## Zn2P2O7 [P21/c]
HSE06+BSE results
BSE refractive index at 589 nm: 1.752

## Nb3Co4Ge2Si2 [Immm]
HISS results
calculated band gap E_g: 0.00 eV

## L10 CoNi [P4/mmm], starting from the P4/mmm structure
MS1 results
N(E) within ~0.2 eV of E_F: 0.673 states/eV per atom
mean carrier speed at the Fermi energy: 4.503 10⁵ m/s
spin polarization P close to the Fermi level: -57.37 %
maximum spin magnetic moment on a single atom: 1.893 μ_B
experiment: CoNi (Fm-3m): ordered moment = 1.8 μB (for Co, neutron diffraction)

## beta-acetonitrile (C2H3N) [Cmc21], at a pressure of 6 GPa
rVV10 results
calculated band gap E_g: 5.26 eV